| crystal | symmetry | system | method | result |
|---|---|---|---|---|
| intermetallic Nb5Pt2 | I4/mmm, No. 139 | - | DFT-PBEsol | c33 311.9 GPa; c44 47.40 GPa; Poisson's ratio from the Hill-averaged bulk and shear moduli 0.379; polycrystalline longitudinal sound velocity 4.855 km/s; transverse elastic wave velocity in the polycrystal 2.143 km/s; elastic Debye temperature θ_D 280.4 K |
| intermetallic YNiAl3 | Pnma, No. 62 | -0.75% [010] uniaxial strain | PET-OMAD-S (machine-learned potential) | volume 17.0 Å^3/atom |